{"compound": "Ca4Po3Te", "space_group": "Pm-3m", "system": "biaxially strained by +2.4% in the (001) plane", "method": "r²SCAN", "mean atomic volume [Å^3/atom]": 36}
{"compound": "K2PtAs2", "space_group": "Cmcm", "system": "in the K2PtP2 lattice", "method": "HSE", "calculated E_gap [eV]": 1.1}
{"compound": "Ti3Co2Ni3", "space_group": "P-62m", "method": "LDA", "remark": "doubtful: it includes the strain energy of another functional's geometry", "formation enthalpy [eV atom⁻¹]": -0.4}
{"compound": "BaSr4O5", "space_group": "C2/m", "method": "GGA-PBEsol", "formation enthalpy [eV atom⁻¹]": -2.8}
{"compound": "InAl2N3", "space_group": "I-4m2", "system": "+3% axial strain in the [110] direction", "method": "r2SCAN+D4", "calculated E_gap [eV]": 2.2}
{"compound": "Ag3Sb", "space_group": "Pmmn", "method": "HSE", "wavenumber of the lowest-lying optical phonon at the Brillouin zone centre (negative if imaginary) [1/cm]": 49.22}
{"compound": "TaW3Ru2", "space_group": "Cmm2", "method": "HSE", "calculated E_gap [eV]": 0.0}
{"compound": "InGaPBi", "space_group": "P2221", "method": "LDA", "average DOS within approximately ±0.2 eV of the Fermi level [states/eV per atom]": 0.061}
{"compound": "Ca2La4Sn2PN", "space_group": "I4/mmm", "method": "r²SCAN", "mean atomic volume [Å^3/atom]": 29}
{"compound": "ZrNb5N6", "space_group": "R32", "method": "OFR2", "average DOS within approximately ±0.4 eV of the Fermi level [states/eV per atom]": 0.314}
{"compound": "CaRu2P2", "space_group": "I4/mmm", "method": "HSE", "calculated E_gap [eV]": 0.0}
{"compound": "Zn2AuCu", "space_group": "P4/mmm", "system": "in the Pt2AuCu lattice", "method": "r2SCAN+D3(BJ)", "calculated E_gap [eV]": 0.0}
{"compound": "Ga3NAs2", "space_group": "I-4m2", "method": "GGA-PBEsol", "wavenumber of the lowest-lying optical phonon at the Brillouin zone centre (negative if imaginary) [1/cm]": 64.11}
{"compound": "TaNbAsP", "space_group": "Pc", "method": "SOGGA", "formation enthalpy [eV atom⁻¹]": -0.9}
{"compound": "Cs2RbTlPd2S4", "space_group": "Cm", "method": "GGA-PBEsol", "mean atomic volume [Å^3/atom]": 27}
{"compound": "Rh4Sn3Pb5", "space_group": "P-43m", "system": "+2.4% uniaxial strain along [110]", "method": "r²SCAN", "mean atomic volume [Å^3/atom]": 23}
{"compound": "Ba2CuAgO8", "space_group": "P1", "method": "MS0", "formation enthalpy [eV atom⁻¹]": -1.2}
{"compound": "SrYSi", "space_group": "I4/mmm", "method": "LDA", "average DOS within approximately ±0.2 eV of the Fermi level [states/eV per atom]": 0.400}
{"compound": "Ag2SiS3", "space_group": "Cmc2_1", "method": "HISS", "calculated E_gap [eV]": 2.9}
{"compound": "Ba3Sr", "space_group": "Pmm2", "method": "GGA-PBEsol", "formation enthalpy [eV atom⁻¹]": 0.0}
{"compound": "KLiBe2As2", "space_group": "P-3m1", "method": "HSE12s", "calculated E_gap [eV]": 2.0}
{"compound": "epsilon-Fe", "system": "applied [0001]–[1-100] shear of +1.5%", "method": "MEAM (force field)", "wavenumber of the lowest-lying optical phonon at the Brillouin zone centre (negative if imaginary) [1/cm]": 126.7}
{"compound": "NbPd6Sn", "space_group": "P4/mmm", "method": "MACE-MPA-0 (machine-learned potential)", "mean atomic volume [Å^3/atom]": 16}
{"compound": "TiBrCl2", "space_group": "P1", "method": "BEEF-vdW", "mean atomic volume [Å^3/atom]": 27}